[DFT (r2SCAN)] Ta6MoPt (I4/mmm): ε″ (interband, 3 eV) = 18, ε″ (interband, 5 eV) = 13
[r²SCAN+U] UTiF₇ (uranium titanium fluoride) (P2₁): U-projected spin moment magnitude from a calculation with spin-orbit coupling = 1.58 μ_B, Ti-projected spin moment magnitude from a calculation with spin-orbit coupling = 0.70 μ_B, net spin moment μS from a spin-orbit calculation = 2.88 μB per formula unit